Relaxed structures from a DFT study of an O vacancy near the interface of amorphous Hf0.5Zr0.5O2 on amorphous SiO2

They can include metastable forms and reference structures, such as a clean host or a free molecule. Learned potentials proposed many of the starting structures, and made any amorphous part.

A reaction's end (HHf20O149Si35Zr20, charge +1), relaxed in r2SCAN:
225
Lattice="11 0 0 0 11 0 0 0 24.4819" pbc="T T T"
O 5.179 10.192 0.041
O 7.106 3.818 0.094
Hf 8.004 7.423 0.132
Si 7.95 2.425 0.202
Zr 3.1 10.651 0.333
O 1.123 3.272 0.545
O 1.046 9.1 0.459
O 6.9 1.367 0.921
Hf 4.326 7.603 0.903
O 9.272 2.801 1.119
Zr 10.599 4.65 1.167
O 6.239 7.977 1.236
O 9.124 8.839 1.312
Hf 10.674 10.394 1.293
Zr 7.176 10.146 1.462
O 8.688 6.049 1.615
O 8.89 0.247 1.925
O 3.981 0.861 1.9
Zr 2.266 2.089 2.041
O 3.329 9.204 1.968
O 0.657 5.892 2.288
O 4.122 3.369 2.544
O 3.442 6.707 2.495
O 0.125 1.069 2.717
Hf 5.608 1.956 2.718
O 0.221 9.143 2.917
O 7.344 3.035 3.024
O 5.822 10.8 2.965
Hf 9.116 1.96 3.128
O 9.757 4.158 3.22
O 7.556 9.111 3.249
Hf 7.875 5.052 3.254
Hf 1.697 7.67 3.281
Zr 9.346 8.219 3.328
H 0.448 0.425 3.378
O 1.324 3.348 3.454
Zr 3.684 10.479 3.545
Zr 4.013 5.098 3.715
O 5.966 5.529 3.683
O 2.458 1.03 3.948
O 8.164 0.632 4.352
Zr 0.366 5.01 4.369
O 8.363 6.662 4.409
O 10.947 7.144 4.42
O 2.203 5.979 4.609
O 2.688 8.781 4.603
O 5.3 1.696 4.659
Zr 6.699 10.05 4.858
O 10.056 2.334 5.104
Hf 1.209 2.08 5.156
O 9.269 9.11 5.249
O 4.7 10.148 5.245
O 3.851 3.872 5.363
O 7.638 4.414 5.47
O 6.165 8.137 5.495
O 0.339 0.186 5.594
O 4.468 6.282 5.66
Zr 6.539 6.193 5.836
O 1.285 3.957 5.903
Zr 9.242 0.326 6.061
O 10.171 5.332 6.062
Zr 9.826 7.357 6.249
Hf 4.151 8.374 6.22
Hf 4.506 2.229 6.42
Zr 9.085 3.626 6.619
O 2.485 1.657 6.692
Hf 2.787 5.177 6.671
O 7.327 10.638 6.703
Zr 0.932 10.083 7.147
O 8.45 1.805 7.173
O 8.076 6.81 7.153
O 0.509 8.042 7.168
O 2.864 9.727 7.383
O 3.174 7.033 7.542
O 4.918 0.567 7.588
O 5.985 2.898 7.651
O 9.887 10.293 7.733
O 3.477 3.702 7.997
O 5.131 8.731 7.959
O 0.046 3.027 8.051
O 1.276 5.513 8.099
O 5.862 5.762 8.134
Zr 6.815 0.962 8.279
O 8.813 4.249 8.514
Zr 1.861 2.23 8.636
O 0.975 0.407 8.661
Hf 1.675 7.419 8.882
Hf 7.816 6.037 9.046
Hf 4.068 10.334 9.028
Hf 5.141 4.001 9.335
Zr 10.839 4.621 9.296
O 9.804 6.482 9.36
Hf 4.919 7.362 9.418
O 3.381 1.26 9.585
O 8.457 1.119 9.705
O 3.202 8.5 9.717
O 0.437 8.914 9.68
O 6.105 10.438 9.665
Zr 10.162 10.761 9.743
O 6.946 7.591 9.892
O 3.842 5.767 10.011
O 5.98 2.199 10.132
O 6.909 4.615 10.266
O 1.411 3.54 10.366
O 1.122 6.271 10.581
Hf 7.971 2.874 10.684
O 9.082 9.277 10.741
O 9.838 3.672 10.96
Zr 10.426 7.658 11.029
O 10.95 0.935 11.068
O 4.006 3.622 11.091
Zr 7.074 9.361 11.108
O 3.909 10.565 11.344
O 5.116 8.295 11.37
Hf 4.201 1.651 11.496
Hf 2.614 5.061 11.537
Hf 0.278 2.617 11.975
O 8.963 6.631 12.028
Si 4.183 9.277 12.286
O 7.356 10.904 12.272
O 2.378 1.875 12.428
O 7.859 2.429 12.556
O 0.379 7.856 12.711
O 5.43 1.566 13.008
O 1.016 4.332 13.067
O 3.477 5.894 13.099
O 7.269 8.205 13.12
O 2.934 8.668 13.107
Si 6.992 1.192 13.174
Si 8.393 7.044 13.462
O 5.223 9.726 13.482
O 0.299 1.851 13.823
Si 1.838 1.399 13.921
O 1.985 10.83 14.077
O 7.698 5.857 14.3
Si 0.071 7.588 14.267
Si 6.147 8.659 14.266
O 9.631 4.155 14.359
O 9.467 7.783 14.437
Si 0.231 4.549 14.527
Si 4.305 6.029 14.476
O 5.338 7.299 14.517
Si 2.322 9.327 14.474
O 7.386 0.91 14.711
O 5.05 4.6 14.699
O 0.44 6.122 14.79
O 2.759 2.154 14.99
O 0.992 8.637 15.064
Si 8.39 4.737 15.258
O 6.996 9.379 15.439
O 3.418 9.293 15.661
O 7.2 3.785 15.848
O 3.443 6.278 15.845
O 0.677 3.833 15.902
Si 7.612 10.847 15.887
Si 5.581 3.894 16.067
O 4.916 2.44 16.366
O 9.167 10.903 16.36
Si 3.365 1.988 16.479
O 9.124 5.405 16.533
O 3.065 0.498 16.995
O 0.272 1.411 16.982
Si 3.342 9.928 17.148
O 6.801 0.277 17.212
Si 0.865 2.928 17.223
O 5.045 4.813 17.314
Si 4.167 6.191 17.304
O 2.469 2.908 17.472
Si 9.951 0.658 17.569
O 5.27 7.349 17.564
O 4.732 9.833 17.882
Si 8.905 5.715 18.094
O 2.33 9.063 18.066
O 9.099 1.827 18.338
O 7.581 6.55 18.297
O 3.049 6.466 18.449
Si 6.134 10.372 18.353
O 0.13 3.47 18.57
O 10.159 6.57 18.625
Si 6.405 7.518 18.706
O 6.984 9.033 18.693
O 10.264 10.575 18.735
O 8.694 4.355 18.931
Si 2.56 7.866 19.145
Si 9.662 3.102 19.178
O 5.917 0.254 19.67
O 1.177 7.609 19.883
Si 10.631 7.243 20.003
O 5.871 7.099 20.184
Si 9.797 10.205 20.242
O 3.603 8.354 20.305
O 9.824 8.6 20.378
O 8.326 10.737 20.641
O 9.66 2.824 20.793
Si 6.933 0.52 20.874
O 7.166 2.105 20.95
O 10.425 6.18 21.222
Si 4.698 7.559 21.202
O 10.827 10.928 21.273
Si 8.349 2.847 21.752
O 3.929 6.29 21.863
O 7.851 4.341 22.103
O 6.212 0.047 22.238
O 5.379 8.535 22.328
Si 0.502 0.392 22.642
O 1.064 1.927 22.571
O 5.25 4.239 22.78
Si 10.599 6.613 22.769
O 0.992 7.503 22.765
O 1.786 10.299 22.86
O 2.645 4.102 22.96
Si 3.921 5.142 23.017
O 8.509 2.064 23.189
Si 6.736 4.681 23.232
Si 6.016 9.763 23.17
O 9.416 7.55 23.269
Si 1.659 8.727 23.507
Si 1.932 2.812 23.628
O 6.821 6.228 23.592
O 10.683 5.376 23.825
O 3.217 8.541 23.894
O 7.429 9.385 23.902
O 10.621 0.221 23.972
O 2.924 1.732 24.346
O 4.004 5.89 24.445

A reaction's end (HHf20O149Si35Zr20, charge +1), relaxed in r2SCAN:
225
Lattice="11 0 0 0 11 0 0 0 24.4819" pbc="T T T"
O 5.228 10.097 0.036
O 6.952 3.698 0.071
Hf 8.004 7.344 0.139
Si 7.913 2.382 0.191
O 0.626 8.875 0.429
O 1.125 3.334 0.558
O 6.93 1.262 0.921
Hf 4.271 7.626 0.872
O 9.22 2.821 1.084
Zr 10.552 4.696 1.16
O 6.185 7.948 1.248
O 8.982 8.711 1.403
Hf 10.807 10.497 1.383
O 8.674 5.848 1.502
Zr 7.217 10.053 1.496
H 2.333 9.737 1.604
O 3.887 0.809 1.817
O 8.956 0.151 1.976
Zr 2.162 2.079 2.042
O 3.027 9.128 2.071
O 0.641 5.894 2.327
O 0.184 1.28 2.539
O 4.142 3.326 2.523
O 3.468 6.702 2.482
Hf 5.629 1.926 2.7
O 5.757 10.758 2.941
O 7.356 2.965 2.999
O 0.243 9.125 2.953
Hf 9.252 1.894 3.072
O 9.796 4.117 3.224
Hf 7.883 4.957 3.23
Hf 1.689 7.636 3.319
O 7.53 9.129 3.333
Zr 9.354 8.264 3.399
O 1.447 3.374 3.473
O 5.974 5.484 3.649
Zr 3.693 10.472 3.63
Zr 4.016 5.055 3.692
O 2.48 0.99 3.921
O 8.36 6.638 4.331
O 8.206 0.616 4.366
Zr 0.371 4.982 4.385
O 10.954 7.127 4.472
O 5.314 1.649 4.641
O 2.22 5.954 4.619
O 2.752 8.75 4.628
Zr 6.688 10.118 4.891
Hf 1.211 2.022 5.136
O 10.095 2.318 5.108
O 9.299 9.097 5.319
O 4.684 10.188 5.31
O 3.897 3.861 5.356
O 7.657 4.397 5.431
O 6.164 8.17 5.493
O 4.5 6.276 5.646
O 0.37 0.165 5.684
Zr 6.564 6.215 5.747
O 1.31 3.912 5.902
Zr 9.278 0.307 6.07
O 10.188 5.306 6.083
Hf 4.168 8.36 6.244
Zr 9.867 7.331 6.297
Hf 4.529 2.219 6.421
Zr 9.08 3.605 6.608
O 2.509 1.644 6.676
Hf 2.809 5.161 6.656
O 7.343 10.638 6.728
O 8.07 6.782 7.117
O 8.476 1.79 7.179
O 0.541 8.015 7.198
Zr 0.93 10.064 7.242
O 2.875 9.722 7.413
O 3.2 7.016 7.54
O 4.94 0.573 7.606
O 6.012 2.899 7.644
O 9.881 10.291 7.782
O 3.506 3.689 7.983
O 5.151 8.732 7.982
O 0.053 3.014 8.059
O 1.309 5.489 8.097
O 5.857 5.76 8.165
Zr 6.84 0.968 8.295
O 8.815 4.24 8.506
Zr 1.881 2.24 8.617
O 0.983 0.425 8.724
Hf 1.715 7.392 8.902
Hf 7.816 6.032 9.022
Hf 4.09 10.335 9.04
Hf 5.157 4.007 9.329
Zr 10.847 4.614 9.281
O 9.814 6.489 9.317
Hf 4.942 7.357 9.43
O 3.398 1.27 9.584
O 8.476 1.135 9.721
O 3.225 8.494 9.732
O 0.466 8.906 9.67
O 6.132 10.444 9.676
Zr 10.16 10.781 9.782
O 6.974 7.591 9.892
O 3.821 5.778 10.007
O 5.998 2.207 10.131
O 6.922 4.625 10.272
O 1.422 3.53 10.362
O 1.115 6.251 10.579
Hf 7.984 2.893 10.692
O 9.101 9.276 10.751
O 9.852 3.688 10.959
Zr 10.434 7.65 11.008
O 10.928 0.921 11.144
O 4.026 3.633 11.089
Zr 7.092 9.361 11.114
O 3.931 10.571 11.337
O 5.14 8.297 11.376
Hf 4.214 1.662 11.492
Hf 2.62 5.056 11.538
Hf 0.288 2.63 11.978
O 8.969 6.635 12.018
Si 4.201 9.284 12.28
O 7.382 10.909 12.275
O 2.392 1.894 12.425
O 7.871 2.443 12.562
O 0.391 7.843 12.691
O 5.446 1.565 13.003
O 1.031 4.345 13.073
O 3.494 5.905 13.087
O 7.283 8.216 13.126
O 2.939 8.685 13.087
Si 7.01 1.197 13.172
Si 8.407 7.051 13.455
O 5.236 9.736 13.478
O 0.317 1.885 13.837
Si 1.854 1.427 13.922
O 2 10.857 14.072
O 7.71 5.867 14.298
Si 0.087 7.591 14.25
Si 6.16 8.672 14.268
O 9.644 4.167 14.358
O 9.484 7.788 14.425
Si 0.244 4.558 14.532
Si 4.317 6.042 14.465
O 5.349 7.312 14.515
Si 2.328 9.348 14.451
O 7.409 0.923 14.711
O 5.064 4.615 14.697
O 0.456 6.132 14.792
O 2.774 2.191 14.986
O 0.999 8.656 15.037
Si 8.405 4.751 15.258
O 7.001 9.398 15.445
O 3.427 9.31 15.634
O 3.445 6.29 15.828
O 0.677 3.85 15.917
O 7.213 3.807 15.858
Si 7.618 10.866 15.894
Si 5.592 3.917 16.069
O 4.921 2.467 16.377
O 9.167 10.907 16.392
Si 3.369 2.018 16.478
O 9.15 5.419 16.527
O 3.067 0.522 16.973
O 0.267 1.427 17.001
Si 3.343 9.953 17.114
O 6.795 0.315 17.208
Si 0.861 2.944 17.238
O 5.05 4.84 17.311
Si 4.167 6.214 17.286
O 2.467 2.923 17.482
O 5.267 7.377 17.538
Si 9.947 0.678 17.593
O 4.733 9.851 17.848
O 2.322 9.095 18.025
Si 8.912 5.744 18.082
O 7.58 6.576 18.248
O 9.083 1.852 18.34
Si 6.127 10.393 18.333
O 3.05 6.498 18.429
O 0.12 3.484 18.587
O 10.152 6.606 18.632
Si 6.413 7.548 18.666
O 6.994 9.061 18.654
O 10.27 10.617 18.779
O 8.685 4.389 18.925
Si 2.559 7.906 19.108
Si 9.641 3.129 19.181
O 5.882 0.238 19.671
O 1.182 7.658 19.85
Si 10.646 7.271 20.007
O 5.89 7.145 20.154
O 3.621 8.412 20.248
Si 9.785 10.227 20.275
O 9.834 8.622 20.404
O 8.293 10.73 20.64
O 9.597 2.851 20.794
Si 6.9 0.504 20.873
O 7.104 2.09 20.959
Si 4.686 7.581 21.141
O 10.479 6.196 21.218
O 10.761 10.973 21.342
O 3.889 6.308 21.743
Si 8.285 2.85 21.751
O 7.751 4.327 22.12
O 6.186 10.993 22.239
O 5.326 8.492 22.348
O 0.953 2.012 22.615
Si 0.383 0.479 22.724
O 1.015 7.608 22.701
O 5.129 4.252 22.774
Si 10.664 6.646 22.765
O 2.512 4.232 22.869
Si 3.829 5.209 22.932
O 1.691 10.416 22.976
O 8.471 2.048 23.169
Si 6.072 9.682 23.154
Si 6.626 4.64 23.253
O 9.389 7.462 23.264
Si 1.846 2.955 23.594
Si 1.522 8.822 23.61
O 6.725 6.173 23.658
O 10.807 5.413 23.821
O 7.464 9.305 23.882
O 3.096 8.755 24.021
O 10.523 0.295 24.051
O 2.971 1.936 24.221
O 3.887 6.009 24.335
Zr 3.356 10.981 24.462

A reaction's end (HHf20O149Si35Zr20, charge +1), relaxed in r2SCAN:
225
Lattice="11 0 0 0 11 0 0 0 24.4819" pbc="T T T"
O 7.019 3.786 0.069
Hf 8.008 7.417 0.146
Si 7.922 2.432 0.189
Zr 3.312 10.708 0.265
O 1.131 3.321 0.561
O 0.845 8.904 0.562
O 6.907 1.339 0.907
Hf 4.293 7.575 0.929
O 9.224 2.858 1.097
Zr 10.557 4.676 1.167
O 6.196 8.036 1.204
H 1.663 0.201 1.342
O 9.066 8.823 1.366
Hf 10.722 10.459 1.431
Zr 7.204 10.138 1.468
O 8.67 5.994 1.596
O 3.894 0.861 1.913
O 3.393 9.295 1.909
O 8.898 0.222 1.956
Zr 2.153 2.1 2.079
O 0.632 5.886 2.322
O 4.093 3.355 2.542
O 3.397 6.722 2.51
O 0.115 1.286 2.584
Hf 5.611 1.966 2.723
O 5.814 10.822 2.94
O 7.338 3.005 3.013
O 0.188 9.138 3.005
Hf 9.223 1.932 3.1
O 9.77 4.14 3.232
Hf 7.856 4.994 3.256
Hf 1.619 7.637 3.306
O 7.513 9.104 3.271
Zr 9.305 8.216 3.369
O 1.427 3.385 3.475
O 5.94 5.504 3.647
Zr 3.698 10.459 3.582
Zr 3.978 5.077 3.711
O 2.42 0.966 3.917
O 8.199 0.613 4.366
Zr 0.345 4.976 4.407
O 8.328 6.638 4.401
O 10.912 7.11 4.456
O 2.732 8.757 4.55
O 2.174 5.97 4.64
O 5.28 1.686 4.652
Zr 6.704 10.074 4.871
Hf 1.182 2 5.138
O 10.068 2.338 5.125
O 9.232 9.084 5.289
O 4.706 10.159 5.27
O 3.866 3.874 5.366
O 7.624 4.394 5.453
O 6.157 8.142 5.496
O 4.463 6.282 5.645
O 0.331 0.16 5.695
Zr 6.529 6.195 5.801
O 1.285 3.902 5.907
Zr 9.247 0.307 6.076
O 10.161 5.308 6.103
Hf 4.145 8.365 6.219
Zr 9.815 7.337 6.287
Hf 4.497 2.223 6.426
Zr 9.056 3.607 6.626
O 2.478 1.639 6.678
Hf 2.777 5.161 6.664
O 7.317 10.632 6.72
O 8.048 6.783 7.148
O 8.446 1.788 7.184
O 0.507 8.006 7.18
Zr 0.898 10.055 7.248
O 2.849 9.72 7.383
O 3.171 7.019 7.534
O 4.91 0.565 7.593
O 5.985 2.892 7.651
O 9.846 10.27 7.778
O 3.479 3.682 7.989
O 5.123 8.724 7.961
O 0.027 3.011 8.069
O 1.285 5.481 8.107
O 5.843 5.751 8.149
Zr 6.808 0.957 8.286
O 8.787 4.223 8.534
Zr 1.857 2.234 8.62
O 0.95 0.421 8.723
Hf 1.686 7.386 8.89
Hf 7.803 6.027 9.045
Hf 4.061 10.328 9.027
Hf 5.133 3.999 9.334
Zr 10.827 4.606 9.297
O 9.797 6.478 9.329
Hf 4.914 7.353 9.416
O 3.374 1.257 9.585
O 8.45 1.127 9.713
O 3.199 8.492 9.717
O 0.445 8.904 9.652
O 6.098 10.434 9.666
Zr 10.126 10.778 9.778
O 6.942 7.586 9.888
O 3.813 5.766 10.003
O 5.976 2.198 10.133
O 6.891 4.621 10.281
O 1.406 3.522 10.366
O 1.106 6.254 10.585
Hf 7.97 2.891 10.68
O 9.075 9.262 10.738
O 9.84 3.675 10.97
Zr 10.427 7.655 11.008
O 10.901 0.908 11.146
O 4.006 3.62 11.093
Zr 7.065 9.352 11.106
O 3.912 10.56 11.344
O 5.112 8.285 11.369
Hf 4.21 1.647 11.492
Hf 2.608 5.049 11.542
Hf 0.279 2.612 11.982
O 8.979 6.613 12.014
Si 4.187 9.273 12.286
O 7.374 10.902 12.254
O 2.383 1.875 12.425
O 7.861 2.437 12.549
O 0.377 7.886 12.689
O 5.444 1.548 13.006
O 1.029 4.337 13.062
O 3.487 5.893 13.092
O 7.276 8.19 13.099
O 2.939 8.672 13.112
Si 7.011 1.186 13.162
Si 8.406 7.035 13.444
O 5.242 9.719 13.472
O 0.318 1.876 13.844
Si 1.854 1.414 13.926
O 2 10.844 14.085
Si 0.077 7.605 14.245
O 7.709 5.852 14.288
Si 6.167 8.651 14.254
O 9.649 4.16 14.363
O 9.472 7.785 14.419
Si 0.247 4.562 14.521
Si 4.316 6.029 14.468
O 5.352 7.297 14.511
Si 2.329 9.338 14.475
O 7.449 0.895 14.688
O 5.062 4.601 14.696
O 0.452 6.138 14.762
O 2.783 2.172 14.986
O 0.992 8.651 15.053
Si 8.404 4.742 15.255
O 7.034 9.366 15.417
O 3.427 9.299 15.66
O 7.216 3.79 15.848
O 3.454 6.282 15.836
O 0.704 3.871 15.904
Si 7.647 10.835 15.871
Si 5.597 3.902 16.066
O 4.933 2.449 16.373
O 9.187 10.883 16.405
Si 3.381 2.002 16.478
O 9.131 5.424 16.527
O 3.073 0.51 16.988
O 0.282 1.442 16.957
Si 3.344 9.941 17.142
O 6.79 0.271 17.16
Si 0.882 2.953 17.217
O 5.062 4.826 17.309
Si 4.182 6.203 17.292
O 2.485 2.922 17.471
O 5.286 7.362 17.547
Si 9.992 0.669 17.582
O 4.725 9.843 17.897
Si 8.915 5.725 18.09
O 2.323 9.076 18.05
O 7.596 6.567 18.304
Si 6.14 10.386 18.322
O 9.124 1.826 18.352
O 3.065 6.483 18.437
O 0.144 3.486 18.568
O 10.173 6.571 18.627
Si 6.413 7.531 18.697
O 6.985 9.05 18.689
O 10.391 10.626 18.764
O 8.7 4.359 18.917
Si 2.565 7.882 19.128
Si 9.679 3.115 19.18
O 5.961 0.314 19.611
O 1.192 7.614 19.875
Si 10.646 7.254 20
O 5.867 7.105 20.171
Si 9.871 10.227 20.247
O 3.613 8.383 20.279
O 9.841 8.619 20.354
O 8.399 10.805 20.559
Si 7 0.566 20.796
O 9.679 2.863 20.8
O 7.191 2.151 20.919
O 10.441 6.203 21.227
Si 4.688 7.572 21.178
O 10.862 10.881 21.363
Si 8.361 2.885 21.751
O 3.896 6.322 21.843
O 6.308 0.028 22.147
O 7.85 4.372 22.116
O 5.372 8.542 22.312
O 1.018 1.932 22.639
O 5.226 4.273 22.726
Si 0.465 0.396 22.752
Si 10.615 6.641 22.774
O 0.994 7.556 22.762
O 2.626 4.11 22.931
Si 3.893 5.16 22.985
Si 6.103 9.759 23.081
O 1.766 10.334 23.06
O 8.502 2.082 23.177
Si 6.705 4.693 23.225
O 9.396 7.536 23.269
Si 1.917 2.844 23.645
O 6.789 6.23 23.627
Si 1.587 8.73 23.652
O 10.712 5.404 23.829
O 7.459 9.374 23.884
O 3.18 8.587 23.971
O 10.576 0.213 24.066
O 2.922 1.766 24.361
O 3.964 5.895 24.421
O 5.225 10.305 24.368

A reaction's end (HHf20O149Si35Zr20, charge +1), relaxed in r2SCAN:
225
Lattice="11 0 0 0 11 0 0 0 24.4819" pbc="T T T"
O 6.982 3.696 0.083
O 5.223 10.073 0.056
Zr 3.29 10.874 0.138
Si 7.941 2.381 0.199
Hf 7.999 7.348 0.169
O 0.9 8.892 0.457
O 1.146 3.314 0.554
O 6.966 1.26 0.933
Hf 4.312 7.635 0.889
O 9.252 2.815 1.088
H 1.661 8.93 1.098
Zr 10.569 4.676 1.157
O 6.226 7.946 1.285
O 9.014 8.726 1.401
O 8.693 5.86 1.512
Zr 7.241 10.069 1.501
Hf 10.843 10.607 1.467
O 3.929 0.844 1.828
O 3.138 9.147 1.891
O 8.988 0.181 2.007
Zr 2.192 2.087 2.043
O 0.665 5.873 2.303
O 4.182 3.333 2.546
O 3.483 6.688 2.49
O 0.178 1.317 2.61
Hf 5.653 1.925 2.729
O 0.295 9.116 2.877
O 5.764 10.767 2.919
O 7.369 3.002 2.991
Hf 9.239 1.936 3.112
O 9.802 4.13 3.225
Hf 7.896 4.987 3.244
Hf 1.718 7.592 3.323
Zr 9.373 8.285 3.398
O 7.562 9.173 3.352
O 1.456 3.383 3.483
Zr 3.645 10.41 3.498
Zr 4.042 5.056 3.701
O 5.993 5.519 3.656
O 2.516 0.99 3.916
O 8.377 6.674 4.342
O 8.192 0.651 4.373
Zr 0.388 4.965 4.389
O 10.969 7.122 4.444
O 2.232 5.945 4.624
O 2.728 8.736 4.588
O 5.417 1.659 4.682
Zr 6.642 10.168 4.88
Hf 1.229 2.011 5.117
O 10.098 2.335 5.12
O 4.634 10.181 5.226
O 9.373 9.115 5.308
O 3.919 3.863 5.364
O 7.668 4.425 5.434
O 6.166 8.202 5.492
O 4.508 6.292 5.645
O 0.368 0.173 5.671
Zr 6.569 6.249 5.754
O 1.324 3.903 5.91
Zr 9.273 0.314 6.068
O 10.201 5.309 6.08
Hf 4.164 8.382 6.226
Zr 9.875 7.332 6.282
Hf 4.543 2.212 6.416
Zr 9.083 3.613 6.614
O 2.517 1.645 6.67
Hf 2.818 5.159 6.662
O 7.343 10.641 6.716
O 8.083 6.803 7.122
O 8.475 1.797 7.184
O 0.541 8.017 7.194
Zr 0.926 10.069 7.228
O 2.873 9.729 7.394
O 3.19 7.025 7.524
O 4.947 0.559 7.59
O 6.013 2.893 7.654
O 9.881 10.303 7.779
O 3.51 3.691 7.989
O 5.146 8.734 7.968
O 0.051 3.016 8.066
O 1.312 5.487 8.1
O 5.863 5.765 8.161
Zr 6.843 0.967 8.295
O 8.819 4.25 8.507
Zr 1.883 2.243 8.603
O 0.989 0.424 8.714
Hf 1.712 7.394 8.894
Hf 7.82 6.038 9.025
Hf 4.084 10.337 9.031
Hf 5.16 4.008 9.331
Zr 10.849 4.616 9.288
O 9.817 6.489 9.327
Hf 4.942 7.362 9.422
O 3.401 1.271 9.576
O 8.473 1.133 9.726
O 3.223 8.499 9.72
O 0.463 8.909 9.669
O 6.125 10.442 9.674
Zr 10.165 10.779 9.779
O 6.97 7.596 9.891
O 3.826 5.782 10.003
O 5.998 2.206 10.136
O 6.927 4.625 10.272
O 1.425 3.531 10.364
O 1.119 6.255 10.579
Hf 7.982 2.889 10.7
O 9.099 9.279 10.751
O 9.851 3.682 10.961
Zr 10.435 7.654 11.01
O 10.935 0.919 11.139
O 4.027 3.634 11.088
Zr 7.089 9.363 11.114
O 3.923 10.571 11.337
O 5.134 8.299 11.375
Hf 4.212 1.66 11.487
Hf 2.621 5.058 11.532
Hf 0.292 2.627 11.976
O 8.967 6.639 12.016
Si 4.196 9.285 12.282
O 7.372 10.909 12.279
O 2.393 1.89 12.428
O 7.861 2.442 12.571
O 0.39 7.842 12.694
O 5.435 1.564 13.005
O 1.029 4.342 13.072
O 3.489 5.905 13.086
O 7.278 8.216 13.127
O 2.939 8.683 13.096
Si 6.998 1.196 13.178
Si 8.403 7.05 13.453
O 5.231 9.734 13.483
O 0.318 1.879 13.835
Si 1.854 1.422 13.924
O 2.002 10.852 14.082
O 7.705 5.862 14.289
Si 0.083 7.589 14.253
Si 6.153 8.668 14.269
O 9.64 4.161 14.352
O 9.479 7.785 14.426
Si 0.239 4.555 14.528
Si 4.31 6.038 14.465
O 5.344 7.306 14.516
Si 2.328 9.343 14.462
O 7.388 0.918 14.719
O 5.054 4.609 14.696
O 0.45 6.128 14.793
O 2.77 2.186 14.991
O 0.995 8.651 15.043
Si 8.397 4.744 15.247
O 6.992 9.39 15.451
O 3.42 9.302 15.654
O 7.205 3.8 15.849
O 3.437 6.286 15.829
O 0.672 3.846 15.913
Si 7.601 10.86 15.9
Si 5.585 3.912 16.067
O 4.915 2.463 16.383
O 9.152 10.909 16.394
Si 3.363 2.013 16.483
O 9.139 5.412 16.518
O 3.059 0.516 16.982
O 0.257 1.426 17.001
Si 3.333 9.948 17.133
O 6.78 0.301 17.218
Si 0.855 2.942 17.235
O 5.05 4.841 17.309
Si 4.164 6.213 17.284
O 2.459 2.919 17.484
O 5.261 7.381 17.53
Si 9.936 0.679 17.592
O 4.714 9.851 17.885
O 2.313 9.088 18.048
Si 8.903 5.741 18.071
O 7.576 6.58 18.242
O 9.076 1.853 18.344
O 3.052 6.493 18.434
Si 6.115 10.391 18.355
O 0.113 3.487 18.582
O 10.149 6.605 18.609
Si 6.401 7.539 18.666
O 6.977 9.055 18.679
O 10.259 10.614 18.776
O 8.68 4.392 18.924
Si 2.555 7.893 19.124
Si 9.637 3.132 19.18
O 5.882 0.247 19.688
O 1.175 7.631 19.863
Si 10.63 7.261 19.99
O 5.866 7.108 20.142
O 3.604 8.389 20.282
Si 9.772 10.219 20.268
O 9.824 8.613 20.391
O 8.288 10.727 20.645
O 9.606 2.855 20.794
Si 6.899 0.508 20.892
O 7.116 2.093 20.979
O 10.431 6.179 21.196
Si 4.693 7.562 21.158
O 10.757 10.951 21.338
Si 8.303 2.852 21.762
O 3.894 6.299 21.785
O 7.773 4.33 22.138
O 6.195 0.003 22.262
O 5.384 8.487 22.324
O 0.933 1.971 22.645
Si 0.377 0.438 22.724
Si 10.6 6.612 22.744
O 0.935 7.607 22.677
O 5.151 4.245 22.793
O 2.547 4.173 22.885
O 1.706 10.382 22.936
Si 3.842 5.187 22.969
O 8.508 2.047 23.178
Si 6.072 9.686 23.167
Si 6.645 4.638 23.27
O 9.369 7.469 23.266
Si 1.636 8.785 23.445
Si 1.876 2.893 23.604
O 6.731 6.172 23.681
O 10.784 5.396 23.803
O 3.175 8.665 23.865
O 7.466 9.315 23.902
O 10.537 0.158 24.052
O 2.971 1.841 24.223
O 3.88 5.984 24.372
